Simulation summary

Calculations on the nickel diarsenide/SiGe(110) contact with r²SCAN yield an areal energy density of the interface of 0.83 J m⁻².